1. HfZrCoNi (Amm2), +2% equibiaxial strain in (001), other strain components zero: HSE06 D(E) averaged from about 0.2 eV below to about 0.2 eV above EF 0.650 states/eV per atom, Fermi velocity averaged over the Fermi surface 3.416 10⁵ m/s, strain energy Es 13.38 meV atom⁻¹, mean in-plane stress (negative in compression) 6.338 GPa
2. ottemannite (Sn2S3), uniaxial [010] strain of +0.5%: PBEsol0 computed lowest direct band-gap energy E_dir 2.028 eV, strain energy Es 0.140 meV atom⁻¹, σ (uniaxial, tension positive) 0.389 GPa
3. AlGaN2 (R3m): PET-MAD-S 1.6 (machine-learned potential) (remark: without LO-TO splitting) highest optical phonon frequency at Γ 794 cm-1
4. rhombohedral Ni3C: r²SCAN D(E) averaged from about 0.4 eV below to about 0.4 eV above EF 0.581 states/eV per atom
5. chalcopyrite MgSiP2 (I-42d): GGA-PBEsol polycrystalline shear modulus in the Voigt-Reuss-Hill approximation 31.98 GPa, modulus of elasticity (Hill average) 84.11 GPa, c11 123.9 GPa, c12 54.76 GPa, c13 65.47 GPa
6. CsZnCdBO3Cl2 (R3): r²SCAN orientationally averaged effective hole mass (harmonic average) 2.438 m₀, Γ-point frequency of the computational cell's topmost phonon branch 1247 cm-1, ΔE_mix vs. R32 CsZn2BO3Cl2 and R32 CsCd2BO3Cl2 -1.759 meV atom⁻¹
7. RbLiCdSe2 (I-4m2): GGA-PBEsol computed E_gap 1.5 eV
8. InGaBP3 (P3m1), uniaxial [0001] strain of -3%: AM05 strain energy Es 10.38 meV atom⁻¹, σ (uniaxial, tension positive) -5.801 GPa
9. AgCuBi (I4mm): PET-OMAD-S (machine-learned potential) polycrystalline shear modulus in the Voigt-Reuss-Hill approximation 14.96 GPa, modulus of elasticity (Hill average) 42.37 GPa, c11 102.6 GPa, c12 80.60 GPa, c13 77.17 GPa, c33 87.20 GPa
10. LiBaN (P42/mmc): r²SCAN calculated density 4.263 g/cm³, mean nearest-neighbour distance 2.261 Å, a 4.010 Å, unit-cell edge length c 7.669 Å, avg. NN distance at the Ba site (4 neighbors) 2.774 Å
11. Ni2Fe3 (Immm): HSE06 (remark: doubtful: it relaxed to a cell whose proportions differ from the given one's by over 8%) D(E) averaged from about 0.2 eV below to about 0.2 eV above EF 0.324 states/eV per atom, spin polarization P close to the Fermi level -35.33 %, largest single-site spin moment (m_max) 3.233 μB [experiment: Fe0.6Ni0.4 (alloy, Fm-3m): ordered moment 2.44 μB (polycrystal, for Fe, 298 K, disordered, neutron scattering)]
12. TaRu2Al (Fm-3m), in the TaCo2Al lattice: MACE-MPA-0 (machine-learned potential) (remark: without LO-TO splitting) highest optical phonon frequency at Γ 380 cm-1
13. RbNa2TaSe4 (I-42m), at 4 gigapascals: optB88-vdW computed lowest direct band-gap energy E_dir 1.923 eV
14. Ir4Bi3SbP4 (P1): GGA-PBEsol cell volume per atom 19 A^3/atom
15. TiNiGe (Pnma), (001)-plane biaxial strain: -1.5%: r²SCAN computed E_gap 0.0 eV
16. AlSn3C3N (Pm): r²SCAN computed E_gap 1.2 eV